Simulation summary

| formula | symmetry | case | functional | remark | result |
|---|---|---|---|---|---|
| S-for-Si substitution at the coincidence interface of TiN(001) on tetragonal MoSi2(110) | - | one solute atom per 1.06 nm², with TiN strained 2.7% and -3.8% to fit a 6:12 surface-cell match at 1.7° rotation | r2SCAN | not checked against measurements; an idealized interface, with no sites tried inside the TiN | E_seg^surf for solute left on TiN after separation (reference: substitutional site in bulk MoSi2, negative if bound) -1.61 eV |
| W_Si in Ti5Si3(0001) (Si/Ti-terminated, site depth 2.6 Å) | - | - | RPBE on rescaled rev-vdW-DF2 geometries | the same calculation in rev-vdW-DF2 missed its lab check on pure metals; reference state: run without spin, though it may be magnetic | segregation energy relative to the equivalent site 5.1 Å below the surface (negative if this site is favored) -0.34 eV |
| cubic carbon (C) | Fd-3m | (H_i + V_C) complex, total spin moment of 2 μB in the -1 charge state and 1 μB in the -2 charge state | HSE06 | - | E(-/2-) - E_VBM 4.44 eV; E_CBM - E(-/2-) 0.86 eV |
| amorphous GaZnO_x (Ga/Zn = 2/1) | - | O atom (bonded to 2 Ga and 1 Zn; to 2 Ga and 2 Zn without the defect; 2.94 Å from the defect) at an O vacancy (charge +2; the missing O was bonded to 3 Ga; nearest metals Ga at 2.5 Å, Ga at 3.3 Å, Zn at 3.3 Å, Zn at 3.4 Å and Ga at 3.5 Å) | r2SCAN | not checked against measurements; a learned potential made the glass; includes a lasting rearrangement of the glass; without the cell's charged background, about 0.2 eV higher per unit of positive charge; with the core hole its sign may differ | O 1s XPS binding energy shift (initial-state approximation) referenced to the mean of all O sites in the defect-free film -0.31 eV; initial-state O 1s core-level binding energy shift relative to the same atom in the defect-free structure -0.24 eV |
| O-transfer step from adsorbed CCHCHCHCO to the Rh(100) surface, CCHCHCHCO* → CCHCHCHC* + O* | - | - | r2SCAN+rVV10//rev-vdW-DF2 | the same calculation in rev-vdW-DF2 missed its lab check | ETS − EIS, with the adsorbed reactant as initial state 1.09 eV |
| oxygen vacancy near the a-Al2O3/a-SiO2 interface | - | distance to interface 1 = 4.7 Å, in a-SiO2, Si coordination number 2 | HSE06 | one site in one model; a metastable level; the carrier is trapped on other atoms nearby; its rebonding leaves an atom further out short of a bond; this method missed its lab check; includes rebonding | lattice relaxation energy following the vertical 0 → +1 transition 1.57 eV; mass-weighted atomic displacement on charge capture or emission, ΔQ (+1/0) 20.3 amu^½ Å |
| zinc blende Al0.67Sc0.33N co-doped with 4.17% Mg and 4.17% Hf on the cation sites | - | fully relaxed Al28Sc16Hf2Mg2N48 supercell, one special quasi-random structure | r2SCAN | not checked against measurements | a lattice parameter 4.574 Å |
| a-Ta3N5 | - | reaction Ta-N + H2S → Ta-SH + H-N of one molecule with one Ta-N bond, for the bond with the lowest-energy transition state found | PBE0-D3(BJ) on r2SCAN+rVV10 geometries | barely checked against measurements; a learned potential made the glass; probably about 0.2 eV too low, to judge by coupled cluster on molecules; the search is unsure in glasses with a metal; the molecule may have easier ways to react; the attacked bond doesn't fully break | barrier height from the molecule's lowest-energy configuration adjacent to the bond 0.35 eV |
| gas-phase oxidative addition Rh(hfac)(CO) + SiH2Cl2 → Rh(SiH2Cl)(hfac)Cl(CO) | - | hfac: hexafluoroacetylacetonate | ωB97X-D3(BJ) | - | ΔS_rxn at 298 K and 1 bar -181.5 J/(mol K); ΔZPE of reaction 5.0 kJ mol⁻¹ |
| amorphous InGaZnO_x (In/Ga/Zn molar ratio 3/2/1) | - | O atom (bonded to 1 In and 2 Ga; 2.29 Å from the defect) at interstitial H (charge -1; as H on metal; nearest metals In at 1.8 Å, Ga at 1.9 Å, Ga at 2.3 Å, In at 2.6 Å and Ga at 3.7 Å) | LAK on r2SCAN geometries | such values missed their lab check; a learned potential made the glass; usually not the lowest form at this charge; includes a lasting rearrangement of the glass | ¹⁷O C_Q 3.96 MHz |
| silicon-I | - | (Cu_i + Ge_Si) complex, charge 0, spin 1/2, about C2v symmetry, nucleus: Si with 4 Si at 2.35 to 2.39 Å and 1 Cu at 2.42 Å, 2.42 Å from the atom with the most spin, mean of 2 alike | r2SCAN on HSE06 geometries | probably depends on the cell's size | site spin magnetisation (Voronoi-cell integration) 0.018 electrons |
| m-HfO2 (111) slab in vacuum (P21/c, 6 cation layers) | - | bare, 1 Ti_Hf per 49 Å² cell, dopants in the second cation layer | PBEsol on r2SCAN+rVV10 geometries | the same calculation in r2SCAN+rVV10 missed its lab check | segregation energy relative to the slab center (negative = favorable) -0.129 eV per Ti |